DFT results

Q: What does r2SCAN with HSE06 band edges give for O vacancy in BiZn2VO6 in P-1 (site 2i at 0.44 0.62 0.19)?
A: The (2+/1+) level relative to the valence band maximum is 2.70 eV and the (2+/1+) level's depth below the conduction band minimum is 1.34 eV.

Task: estimate the DFT-HSE06 result for Dy substituting for Sr (Dy_{Sr}) in Ga6Sr5O14 in P2_1/c (4e (0.16, 0.09, 0.47)) (remark: 4f levels left out).
Answer: (1+/0) level relative to the valence band maximum 4.72 eV, (1+/0) level's depth below the conduction band minimum 0.04 eV, (0/1-) level relative to the valence band maximum 4.74 eV and (0/1-) level's depth below the conduction band minimum 0.02 eV

Q: What does r2SCAN with HSE06 band edges give for Cl substituting for O (Cl_{O}) in delafossite InCuO2 (Δμ at the growth limit of lowest defect ΔHf)?
A: The defect formation energy ΔHD,q (q = +1, EF = EV) is 1.50 eV, the defect formation energy ΔHD,q (q = 0, EF = EV) is 3.08 eV and the defect formation energy ΔHD,q (q = -1, EF = EV) is 5.10 eV.

Q: What does DFT-HSE06 give for the (110) surface plane of mawsonite (SnFe2Cu6S8) (outermost layer a half layer of Cu, subsurface 2 S, from the bulk band edges)?
A: The electron affinity is 4.8 eV.